Simulation summary

m-zirconia, N–Hf defect pair (N_O–Hf_Zr), charge 0, spin 1/2, on the O site with 3 Zr at a mean 2.09 Å, about C1 symmetry; DD-PBE0 on HSE06 geometries (remark: this charge is never the stable one); N↑ − N↓ summed over all Hf atoms: 0.00 electrons; N↑ − N↓ summed over all N atoms: 0.84 electrons; N↑ − N↓ summed over all O atoms: 0.16 electrons; N↑ − N↓ summed over all Zr atoms: 0.00 electrons